{"compound": "Sr₂AuGe₂", "space_group": "No. 12", "method": "DFT-r2SCAN", "plasma frequency [eV]": 2.53, "r.m.s. Fermi speed [×10⁵ m/s]": 3.76, "product of electrical resistivity ρ and carrier mean free path λ [×10⁻¹⁶ Ω m²]": 31.9, "ħω_p,min [eV]": 1.49, "ω_p,max [eV]": 3.43, "figure of merit ρλ along the optimal transport axis [×10⁻¹⁶ Ω m²]": 20.0}
{"compound": "BiO₂", "space_group": "No. 160", "method": "DFT-r2SCAN", "plasma frequency [eV]": 1.20, "r.m.s. Fermi speed [×10⁵ m/s]": 2.37, "product of electrical resistivity ρ and carrier mean free path λ [×10⁻¹⁶ Ω m²]": 83.4, "ħω_p,min [eV]": 1.20, "ω_p,max [eV]": 1.22, "figure of merit ρλ along the optimal transport axis [×10⁻¹⁶ Ω m²]": 81.5}
{"compound": "Ta5Ge3", "space_group": "I4/mcm", "method": "DFT-r2SCAN", "plasma frequency [eV]": 2.49, "r.m.s. Fermi speed [×10⁵ m/s]": 3.11, "product of electrical resistivity ρ and carrier mean free path λ [×10⁻¹⁶ Ω m²]": 27.5, "ħω_p,min [eV]": 2.27, "ω_p,max [eV]": 2.87, "figure of merit ρλ along the optimal transport axis [×10⁻¹⁶ Ω m²]": 23.7}
{"compound": "PaNp2S6", "space_group": "Immm", "method": "DFT-r2SCAN", "plasma frequency [eV]": 0.51, "r.m.s. Fermi speed [×10⁵ m/s]": 0.74, "product of electrical resistivity ρ and carrier mean free path λ [×10⁻¹⁶ Ω m²]": 155, "ħω_p,min [eV]": 0.42, "ω_p,max [eV]": 0.65, "figure of merit ρλ along the optimal transport axis [×10⁻¹⁶ Ω m²]": 110}
{"compound": "Ru₂NbAl", "space_group": "No. 123", "method": "DFT-r2SCAN", "plasma frequency [eV]": 2.82, "r.m.s. Fermi speed [×10⁵ m/s]": 5.71, "product of electrical resistivity ρ and carrier mean free path λ [×10⁻¹⁶ Ω m²]": 37.5, "ħω_p,min [eV]": 2.34, "ω_p,max [eV]": 3.59, "figure of merit ρλ along the optimal transport axis [×10⁻¹⁶ Ω m²]": 25.1}
{"compound": "Co₂Rh₄GaAl", "space_group": "No. 123", "method": "DFT-r2SCAN", "plasma frequency [eV]": 4.16, "r.m.s. Fermi speed [×10⁵ m/s]": 5.66, "product of electrical resistivity ρ and carrier mean free path λ [×10⁻¹⁶ Ω m²]": 24.1, "ħω_p,min [eV]": 4.04, "ω_p,max [eV]": 4.22, "figure of merit ρλ along the optimal transport axis [×10⁻¹⁶ Ω m²]": 23.3}
{"compound": "SrCaPtAu", "space_group": "No. 216", "method": "DFT-r2SCAN", "plasma frequency [eV]": 5.48, "r.m.s. Fermi speed [×10⁵ m/s]": 7.25, "product of electrical resistivity ρ and carrier mean free path λ [×10⁻¹⁶ Ω m²]": 13.2}
{"compound": "CrFe₃Ni₁₂", "space_group": "No. 123", "method": "DFT-r2SCAN", "plasma frequency [eV]": 3.95, "r.m.s. Fermi speed [×10⁵ m/s]": 3.04, "product of electrical resistivity ρ and carrier mean free path λ [×10⁻¹⁶ Ω m²]": 12.2, "ħω_p,min [eV]": 3.51, "ω_p,max [eV]": 4.15, "figure of merit ρλ along the optimal transport axis [×10⁻¹⁶ Ω m²]": 11.0}